Calculated properties

crystal & space group & method & result \\
\hline
YTa6C3S6 & C2/m & r²SCAN & density of states at the Fermi level with spin-orbit coupling 0.23 per eV per atom; E_coh with spin-orbit coupling 6.82 eV per atom \\
GaSiO3 & P-31m & GW (G0W0 from r²SCAN) & theoretical min. direct gap 6.63 eV; quasiparticle residue at the top of the valence band 0.82; quasiparticle residue at the bottom of the conduction band 0.84; theoretical electronic band gap E_g with SOC included 6.63 eV; theoretical direct band gap with SOC 6.63 eV \\
Ba2Pt6GaB & R-3m & r²SCAN & formation energy -0.73 eV per atom \\
SrCoRhSi2 & I-4m2 & r²SCAN & formation energy -0.70 eV per atom \\
Y2Mg17 & R-3m & r²SCAN & imaginary dielectric function ε_2 (interband only) at 3 eV 6.6; imaginary dielectric function ε_2 (interband only) at 5 eV 1.3 \\
TiV2Ni & P4mm & r²SCAN & imaginary dielectric function ε_2 (interband only) at 3 eV 20; imaginary dielectric function ε_2 (interband only) at 5 eV 11 \\
TiPd5Al & P4/mmm & r²SCAN & theoretical E_g 0.00 eV \\
Pt2IrTe6 & P-31m & r²SCAN+rVV10 & electric field gradient V_zz at Te -13.8 ×10²¹ V/m²; asymmetry parameter η of the Te EFG tensor 0.10 \\